Computed values

[rigid-ion Morse (force field)] SiO2 (space group #141), pressure: 8 GPa (remark: doubtful: it includes the strain energy of another functional's geometry): enthalpy difference with respect to the Ibam structure = -549.4 meV per atom